{"compound": "substitutional Ni on Si sites at the WSi2(110)/TiN(111) interface (tetragonal WSi2, Ti-terminated TiN)", "system": "one solute atom per 0.71 nm², matched at 4:9 surface cells, rotated by 0.2°, TiN strained by 1.2% and 0.4%", "method": "DFT (r2SCAN)", "remark": "not checked against measurements; an idealized interface, with no sites tried inside the TiN; the conductor would break within itself first", "ΔE_FS of a substitutional solute, bulk WSi2 site to WSi2 fracture surface (negative if bound) [eV]": -1.08}